W on Hf's site next to Y on Hf's site in monoclinic HfO2 in P21/c (charge +1, atom: W with 7 O at 1.86 to 2.22 Å, part of the defect) was studied in r2SCAN meta-GGA, where its ground-state q_Bader(W) equals 3.04 e.
A surface W atom (bonded to 10 W, and to C and Ni of the adsorbate; level with the adsorbate-free surface's top heavy atom; one of 2 alike) beside the adsorbed product of the step Ni(CO)4 → Ni(CO)3* + CO* on adsorbate-free W (110) facet (adsorbed at a surface density of 0.88 × 10¹⁴ per cm²) was studied in r²SCAN on r²SCAN+rVV10 geometries (remark: the product may have lower forms), where its ground-state partial charge on W from Bader analysis equals 0.26 e, its final-state Bader charge of W, including the core-hole charge equals -0.35 e and its full span of initial-state W 4f7/2 XPS shifts within the set of like atoms (highest − lowest) equals 0.21 eV.
Within r2SCAN meta-GGA, an excess W atom in non-crystalline GeS2 (charge q = 0, average of all cells) (remark: a learned potential made the glass; the guest binds to a flaw of the glass in some cells) is found to have a Bader atomic charge of W at the migration starting point of 1.81 e, a M_tot (initial state of migration) of 0.0 μB, a d_min(W–X), X = any atom, migration initial state of 2.17 Å and a deformation energy of the glass, initial site of the hop of 7.25 eV.
Within r2SCAN meta-GGA, a W atom (bonded to 2 O at 2.07 to 2.20 Å and 6 W at 2.52 to 3.19 Å; 2.1 Å from the defect's centre; in the electrode's outer plane that the polarization points away from) at an O vacancy (1.4 Å outside the electrode's outer plane that the polarization points away from) in a stack of W(001)/Hf0.5Zr0.5O2 (orthorhombic)/W(001) + 6.0 O/nm² (remark: one small model of the interface; the stack has a lower, rebuilt form; atoms move off their sites; the defect has rebonded away from its first site) is found to have a Bader partial charge q of tungsten (ground state) of 0.56 e.
Within r2SCAN meta-GGA, an extra W atom in organosilicate glass (SiCOH) with one methyl group to three Si (charge 0, mean over cells) (remark: the glass is a bond-switching model) is found to have a Bader atomic charge of W at the migration starting point of 1.57 e, a M_tot (initial state of migration) of 2 μB, a d_min(W–X), X = any atom, migration initial state of 1.70 Å and a deformation energy of the glass, initial site of the hop of 10.02 eV.